Within r²SCAN ΔSCF on r²SCAN+rVV10 geometries, a surface Hf atom (bonded to 6 O, and to N of the adsorbate; 0.9 Å below the adsorbate-free surface's top heavy atom) beside the adsorbed product of the step O-H* + O-Hf(C5H5)(NMe2)2* → (O)2Hf(C5H5)(NMe2)* + HNMe2 (earlier: HfCp(NMe2)3 binds at O-H and loses NMe2 as HNMe2) on hydroxylated m-HfO2(001) at a bridging OH coverage of 7.6 nm⁻² (coverage 0.95 per nm²) (remark: its lab check passed, but had no case like this; its calibration, in a metal, may not carry over; the product may have lower forms; less sure for a transition metal in a compound) is found to have an EB(Hf 4f7/2) (adsorbate-free surface E_vac = 0, calibrated to one experimental line) of 21.33 eV.